DFT results

r2SCAN+rVV10 gives a ferroelectric Pca2_1 HfO$_{2}$(001) film sandwiched between W(110) electrodes under short-circuit conditions (8 cation planes thick, bcc W strained to fit the film, abrupt single-domain model, polarization counted from cubic fluorite, with 1/2 O added for each outermost cation at its top interface, polarized away from the top interface) (remark: not checked against measurements) a shift of the top interface's electron barrier from the stoichiometric interface's of 0.14 eV.

PBEsol on HSE06 geometries predicts that the H$_\text{i}$–Ta$_\text{Hf}$ center in ordered Hf$_{0.5}$Zr$_{0.5}$O$_{2}$ (No. 7) (polar orthorhombic phase, Hf and Zr in alternate (001) planes, charge -1, spin 1/2, about C1 symmetry, nucleus: H with 1 Ta at 1.82 Å, 1 Zr at 2.02 Å and 1 Hf at 2.44 Å, part of the defect, 1.82 Å from the atom with the most spin) has an isotropic ¹H hyperfine coupling a of -17.5 MHz, an axial ¹H hyperfine coupling b (A∥ = a + 2b) of 6.23 MHz and a net spin on the atom (in its Voronoi cell) of 0.049 electrons.

r2SCAN+rVV10 gives Cu5 supported on trimethylsilylated α-cristobalite SiO$_{2}$(101) with OSiMe3 and OH surface densities of 2.4 and 2.4 nm⁻², respectively (lowest form found, unreacted with the surface) (remark: this method missed its lab check; may include a change of the surface itself; an atom lies within the surface; rests on an intact structure that is metastable against reacting with the surface) an energy to split into adsorbed clusters of 3 and 2 atoms of 1.48 eV.

dielectric-dependent r2SCAN hybrid on r2SCAN geometries predicts that vacancy-type Frank partial, C core, with interstitial C at the core, in silicon carbide (No. 186) (4H polytype, Burgers vector 1/4[0001], line along ⟨11-20⟩, fault plane (0001), lowest core structure found, one defect per 12.3 Å of line) (remark: the same calculation in r2SCAN missed its lab check in Si; the core shifts or is rebuilt, so it depends on the defects' spacing; may include the metastable core's own relaxation) has a binding energy to the dislocation (positive if they attract, charge 0) of 5.03 eV.